First-principles data

cubic Y₂O₃, calcium-for-yttrium substitution paired with a silicon-for-yttrium substitution, net charge 0, at the Y lattice position having 6 O atoms 2.25 to 2.33 Å away / r2SCAN / Bader charge of one Y atom 4.8 Å from the defect center: 2.21 e / Bader charge of one Y atom 5.9 Å from the defect center: 2.19 e